First-principles data

formula	space group	system	theory	electronic density of states near the Fermi level (within about 0.4 eV) [states/eV per atom]
Y2Fe2CSn2	C2/m, monoclinic	Ru_Fe, 1 in every 8 substituted	HSE06	0.384